{"compound": "rock-salt TiN", "space_group": "No. 225", "system": "Cl_N defect, 1 out of 16", "method": "DFT (PBEsol)", "near-Fermi-level density of states (DOS, window half-width ≈ 0.4 eV) [states/eV per atom]": 0.419}
{"compound": "wurtzite AlN", "space_group": "No. 186", "system": "Pb_Al defect, 6.25% Pb doping, +1% biaxial strain in the (0001) plane", "method": "PBE+rVV10L", "net spin magnetic moment per cell [μB]": 0.973, "maximum local spin moment [μB]": 0.159}